Task: estimate the DFT-r2SCAN result for neutral gold on the bismuth site in Mg$_6$AuBi$_2$ (space group P$\bar{6}$2m, #189) (vs. pure elements, 27 atoms/cell).
Answer: ΔE$_f$ -0.08 eV

Task: estimate the DFT-PBEsol result for a neutral gold-site vacancy in AuTi3N (space group Pm-3m) (35-atom cell, chemical potentials of the pure elements).
Answer: ΔE$_f$ 4.26 eV

Q: What does WC give for a neutral tin monovacancy (site 2 of 3) in Pb$_3$CdSn$_3$Te$_7$ (space group P1, #1) (vs. pure elements, 28 atoms/cell) (remark: doubtful: it includes the strain energy of another functional's geometry)?
A: The ΔE$_f$ is 1.58 eV.

Q: What does MACE-MPA-0 (machine-learned potential) give for a neutral yttrium monovacancy in YPdAs (space group P31m, #157) (vs. pure elements, 27 atoms/cell)?
A: The ΔE$_f$ is 3.11 eV.

Task: estimate the DFT-HSE06 result for neutral indium on the tantalum site in TaNi$_6$In (space group P4/mmm, #123) (vs. pure elements, 32 atoms/cell) (remark: doubtful: it includes the strain energy of another functional's geometry).
Answer: ΔE$_f$ 1.38 eV

Q: What does DFT-PBEsol give for neutral interstitial gold in AuAg$_{12}$In$_2$Sn (space group P4mm, #99) (vs. pure elements, 32 atoms/cell)?
A: The ΔE$_f$ is 2.67 eV.

Q: What does vdW-DF give for a neutral calcium monovacancy in NaCaCrH$_6$ (space group F$\bar{4}$3m, #216) (vs. pure elements, 36 atoms/cell) (remark: doubtful: it includes the strain energy of another functional's geometry)?
A: The ΔE$_f$ is 5.90 eV.

Q: What does r²SCAN+SOC give for a neutral germanium monovacancy (site 1 of 3) in Sn$_3$Ge$_3$Si$_8$ (space group R3m, #160) (vs. pure elements, 42 atoms/cell) (remark: doubtful: it includes the strain energy of another functional's geometry)?
A: The ΔE$_f$ is 3.77 eV.

Task: estimate the DFT-r2SCAN result for a neutral aluminum monovacancy in Ga$_3$AlSb$_4$ (space group Amm2, #38) (vs. pure elements, 32 atoms/cell) (remark: doubtful: it includes the strain energy of another functional's geometry).
Answer: ΔE$_f$ 2.54 eV

Task: estimate the DFT-HSE06 result for a neutral platinum monovacancy (12-fold site) in Pt$_5$SnSb (space group P4/mmm, #123) (vs. pure elements, 28 atoms/cell) (remark: doubtful: it includes the strain energy of another functional's geometry).
Answer: ΔE$_f$ 0.37 eV

Task: estimate the DFT-r2SCAN result for a neutral O vacancy (next to 4 Sc) in Sc2Ir2O7 (space group Fd-3m) (44-atom cell, from the pure elements) (remark: doubtful).
Answer: ΔE$_f$ 4.57 eV

Task: estimate the DFT-r2SCAN result for a neutral tantalum monovacancy in Ta$_2$RuPt (space group I4/mmm, #139) (vs. pure elements, 32 atoms/cell).
Answer: ΔE$_f$ 2.38 eV

Task: estimate the DFT-PBEsol result for a neutral zirconium monovacancy in a sheet of ZrTe$_3$ (Te-rich environment, 32 atoms per supercell).
Answer: ΔE$_f$ 1.54 eV

Task: estimate the DFT-HSE06 result for a neutral oxygen monovacancy (next to 1 Nb and 1 Sc) in Ba$_3$ScNb$_2$O$_9$ (space group P$\bar{3}$m1, #164) (vs. pure elements, 30 atoms/cell) (remark: doubtful: it includes the strain energy of another functional's geometry).
Answer: ΔE$_f$ 6.56 eV

Task: estimate the rev-vdW-DF2 result for a neutral sulfur monovacancy in TiMoS$_2$Te$_2$ (space group P$\bar{6}$m2, #187) (vs. pure elements, 24 atoms/cell).
Answer: ΔE$_f$ 1.32 eV

Q: What does DFT-HSE06 give for a neutral silicon monovacancy (next to 1 Ge and 3 Si) in Sn$_5$Ge$_3$Si$_6$ (space group P1, #1) (vs. pure elements, 28 atoms/cell) (remark: doubtful: it includes the strain energy of another functional's geometry)?
A: The ΔE$_f$ is 2.51 eV.

Task: estimate the MACE-MPA-0 (machine-learned potential) result for a neutral niobium monovacancy in YNbAsO (space group P4/nmm, #129) (vs. pure elements, 32 atoms/cell).
Answer: ΔE$_f$ 0.29 eV

Task: estimate the DFT-HSE06 result for neutral interstitial tin in SrZnGa$_2$Sn (space group Imm2, #44) (vs. pure elements, 25 atoms/cell) (remark: doubtful: it includes the strain energy of another functional's geometry).
Answer: ΔE$_f$ 3.44 eV

Task: estimate the MACE-MPA-0 (machine-learned potential) result for a neutral Fe vacancy in FeIr5 (space group Cmmm) (48-atom cell, Ir-rich).
Answer: ΔE$_f$ 1.92 eV

Task: estimate the DFT-HSE06 result for a neutral selenium monovacancy in KCuSe (space group P6$_3$/mmc, #194) (vs. pure elements, 24 atoms/cell) (remark: doubtful: it includes the strain energy of another functional's geometry).
Answer: ΔE$_f$ 4.55 eV

Task: estimate the DFT-r2SCAN result for a neutral antimony monovacancy in La$_5$Ir$_2$Sb (space group Fmmm, #69) (vs. pure elements, 32 atoms/cell).
Answer: ΔE$_f$ 3.70 eV

Task: estimate the PET-OMat-S (machine-learned potential) result for a neutral Ag vacancy (6-fold site) in Sr3Ag8In3 (space group C2/m) (28-atom cell, from the pure elements).
Answer: ΔE$_f$ 0.47 eV

Q: What does BLYP give for a neutral Bi vacancy (site 1 of 3) in RhAu2Bi4 (space group C2/m) (28-atom cell, from the pure elements) (remark: doubtful: it includes the strain energy of another functional's geometry)?
A: The ΔE$_f$ is 0.13 eV.

Task: estimate the PET-OMat-S (machine-learned potential) result for neutral selenium on the copper site in CsCuZnSe$_2$ (space group Cmme, #67) (vs. pure elements, 30 atoms/cell).
Answer: ΔE$_f$ 0.27 eV

Q: What does r²SCAN+SOC give for a neutral ruthenium monovacancy in K$_2$NbRuO$_6$ (space group Fm$\bar{3}$m, #225) (vs. pure elements, 40 atoms/cell) (remark: doubtful: it includes the strain energy of another functional's geometry)?
A: The ΔE$_f$ is 9.73 eV.

Task: estimate the DFT-HSE06 result for neutral aluminum on the gold site (4-fold site) in LaAu$_4$ZnAl$_2$ (space group R$\bar{3}$m, #166) (vs. pure elements, 32 atoms/cell) (remark: doubtful: it includes the strain energy of another functional's geometry).
Answer: ΔE$_f$ 0.73 eV

Task: estimate the r²SCAN+rVV10 result for neutral sulfur on the tin site in Sn$_3$PtS$_8$ (space group R$\bar{3}$m, #166) (vs. pure elements, 24 atoms/cell) (remark: doubtful: it includes the strain energy of another functional's geometry).
Answer: ΔE$_f$ 3.37 eV

Task: estimate the DFT-HSE06 result for a neutral Bi vacancy in PtBi2Se (space group R-3m) (28-atom cell, from the pure elements) (remark: doubtful: it includes the strain energy of another functional's geometry).
Answer: ΔE$_f$ 1.69 eV

Task: estimate the DFT-HSE06 result for a neutral gold monovacancy in AuAg$_2$ (space group I4/mmm, #139) (Au-rich environment, 27 atoms per supercell) (remark: doubtful: it includes the strain energy of another functional's geometry).
Answer: ΔE$_f$ 0.70 eV

Q: What does DFT-HSE06 give for a neutral silicon monovacancy in SrRh$_2$SiAs (space group I4mm, #107) (vs. pure elements, 25 atoms/cell) (remark: doubtful: it includes the strain energy of another functional's geometry)?
A: The ΔE$_f$ is 2.12 eV.

Q: What does r²SCAN+rVV10 give for a neutral vanadium monovacancy in VCr$_4$Al (space group F$\bar{4}$3m, #216) (vs. pure elements, 24 atoms/cell)?
A: The ΔE$_f$ is 5.10 eV.

Q: What does DFT-PBEsol give for a neutral Ag-on-Au antisite (site 3 of 4) in Au9Ag2Sn (space group P4/mmm) (24-atom cell, from the pure elements)?
A: The ΔE$_f$ is -0.07 eV.